When Zn₂SiGeN₄ [No. 7] is calculated with PBE (remark: doubtful: it includes the strain energy of another functional's geometry), the energy of mixing from ZnGeN2 and ZnSiN2 in the Pna21 structure is 3.006 meV/atom. We ran PBE+D3(BJ) on Zn₄Si₃GeN₈ [No. 1] (remark: doubtful: it includes the strain energy of another functional's geometry) and found that its energy of mixing from ZnGeN2 and ZnSiN2 in the Pna21 structure is 4.500 meV/atom.